## Rb2S (No. 62)
AMSET (on r2SCAN's bands) results
electron mobility in the photodiode: 25.8 cm²/Vs
mobility μp of holes in the photodiode material: 1.0 cm²/Vs

## B1 BaO
a thermal average over PBEsol's bands (fitted to HSE06's) results
conduction-band conductivity mass m*σ based on HSE06 band energies: 0.510 mₑ

## Ti3GaO (Cmcm)
r2SCAN+rVV10 results
ΔEf: -1.50 eV atom⁻¹

## BaSrFe4O8 (No. 162)
r2SCANh results
calculated minimum vertical gap between the valence and conduction bands: 4.20 eV
density: 4.64 g cm⁻³
energy relative to competing phases: -17 meV per atom

## CdSnTeO6 (No. 149)
HSEsol results
εs: 10.1

## Ta4SiC2 (No. 63)
r2SCAN results
hyperbolic window width ΔE: 0.00 eV
C*ab: 5
color coordinate L*: 79
CIELAB a*: -2
b* (yellowness/blueness): 5
minimum principal-axis plasma energy ħω_p,min: 2.89 eV

## Th2CoC (No. 63)
phonons alone in r2SCAN, at 300 K results
electron λ_mfp (300 K, r2SCAN): 4.1 nm

## ordered ZnTe0.75S0.25 (No. 215)
r2SCAN+rVV10 results
bulk modulus B: 57 GPa